Calculations on the (100) surface of PbSnO3 in C2/m (12.5 Å film) with MVS yield an ionization potential of 6.79 eV.
With rev-vdW-DF2, we obtain for a sheet of BiSbSTe2 in Cm (2 layers) (remark: doubtful) an ionization potential of 4.70 eV.
Calculations on the Cs$_2$AsF$_5$ (100) surface in I4mm, No. 107 (9.9 Å film) with PBEsol yield an ionization potential of 6.19 eV.
Calculations on the InAl$_2$NP$_2$ (100) surface in Imm2, No. 44 (3.8 Å film) with PBEsol yield an ionization potential of 5.86 eV.
With LDA, we obtain for a two-dimensional (2D) nanosheet of GeO (germanium(II) oxide) an ionization potential of 6.11 eV.
With r²SCAN+D3(BJ), we obtain for a two-dimensional (2D) nanosheet of Pt$_4$S$_3$Se$_3$Te$_2$ in Cm, No. 8 (1 layer) (remark: doubtful) an ionization potential of 5.45 eV.
With r²SCAN+D3(BJ)-ATM, we obtain for the Rb$_2$CdFCl$_3$ (010) surface in Immm, No. 71 (12.9 Å film) an ionization potential of 6.44 eV.
With HSE06, we obtain for the CdHgSSe (11-20) surface in P3m1, No. 156 (10.6 Å film) an ionization potential of 6.10 eV.
Calculations on substitutional Bi on the Sn site in a sheet of SnTeS$_4$ (1 in 12) with HSE06 yield an ionization potential of 6.39 eV.
Calculations on the MnOF$_2$ (010) surface in P2$_1$/c, No. 14 (9.8 Å film) with HSE06 yield an ionization potential of 7.17 eV.
Calculations on the RbCaCO$_3$F (11-20) surface in P-6m2, No. 187 (10.2 Å film) with r²SCAN+D3(BJ)-ATM yield an ionization potential of 5.80 eV.
With TASK, we obtain for the Mg$_2$TaN$_3$ (100) surface in Cmc2$_1$, No. 36 (10.1 Å film) an ionization potential of 4.58 eV.
With PBEsol, we obtain for the ZnVO$_3$ (010) surface in Cmcm, No. 63 (15.2 Å film) an ionization potential of 5.05 eV.
With HSE12s, we obtain for the InPS$_2$Se$_2$ (100) surface in C2, No. 5 (8.8 Å film) an ionization potential of 6.60 eV.
With LDA, we obtain for the LaO$_2$ (010) surface in C2/m, No. 12 (8.2 Å film) an ionization potential of 3.80 eV.
Calculations on a two-dimensional (2D) nanosheet of LaPtI in P-3m1, No. 164 (2 layers) with HISS yield an ionization potential of 5.42 eV.